Computed values

[HSE06 hybrid DFT] disilicon dinitride oxide (space group Cmc2₁), Sc-for-Si substitution (Sc_Si), lowest-energy configuration for each charge state (remark: not checked against measurements): V_rel (q = 0) = 12.4 Å^3